Computed values

formula & space group & system & method & result \\
\hline
trigonal HfO$_8$P$_2$Sr & P$\bar{3}$m1, no. 164 & - & DFT-HSE06 & calculated electronic band gap 5.9 eV \\
tetragonal In$_2$N$_4$ScY & P4mm, no. 99 & (001) in-plane biaxial strain of +1% & vdW-DF3-opt1 & mean atomic volume 13 Å³ per atom \\